r2SCAN run on Ca2PdZn4Ge3 in P-4m2 finished: absorption of a small sphere in water (400 to 700 nm) = 11 μm²/μm³, absorption of a small sphere in water (700 to 1350 nm) = 8.2 μm²/μm³
r2SCAN+rVV10 run on tin iridium selenide (SnIrSe4) in C2/m, No. 12 finished: interband ε2 (3 eV) = 13, interband ε2 (5 eV) = 9.0
r2SCAN run on B14 Ba4 O31 Pb2 Zn4 in P1, No. 1 finished: distance to the next valence band = 0.07 eV
r2SCAN run on Bi1 C1 Sc3 in Pm-3m, No. 221 finished: colour CIELAB (L*) = 66, colour CIELAB (a*) = 3, colour CIELAB (b*) = 5, colour CIELAB (C*) = 6
HSE06 run on Bi1 F1 O2 Zn1 in P21/m, No. 11 finished: theoretical least direct gap = 4.69 eV, theoretical band gap with spin-orbit coupling = 4.23 eV, theoretical least direct gap with spin-orbit coupling = 4.46 eV
r2SCAN run on Ce(SH)2Br in P21/m finished: energy above hull = 0.0 meV/atom, cohesive energy = 3.92 eV/atom, density = 3.92 g/cm³
r2SCAN run on Rh-Sn compound Rh2Sn in Pnma, No. 62 finished: magnetisation = 0.080 T, spin polarisation at Fermi level = 25 %
HSE06 run on MnCmSe3 in Cmcm, No. 63 finished: theoretical band gap = 0.0 eV